Within a collision-limit estimate on ωB97M(2)//PBE0-D3(BJ), the gas-phase reaction SiBr(OMe)3 → SiBr(OMe)2 + OMe (remark: not checked against measurements) is found to have an upper bound on log10(k∞/s⁻¹) at 200 °C of -36.3, an upper bound on log10(k∞/s⁻¹) at 300 °C of -26.5 and an upper bound on log10(k∞/s⁻¹) at 400 °C of -19.7.